Simulation summary

amorphous SiO2 bearing 4.1 OH groups per square nanometer, C atom (bonded to H, C and N; one of 2 alike) of intact adsorbed 1,3-dimethylimidazol-2-ylidene, coverage 0.69 per nm² by HSE06 ΔSCF on r2SCAN+rVV10 geometries (remark: not checked against measurements; one small patch, and a learned potential made the glass; the surface is metastable, as it has a lower form; at best metastable, as a reacted form is lower) -> core-level C 1s binding-energy shift (relative to C bonded to H, C and N in gaseous IMe) 1.24 eV